Computed values

## VIr (Pm-3m)
HSE06 results
calculated band gap: 0.0 eV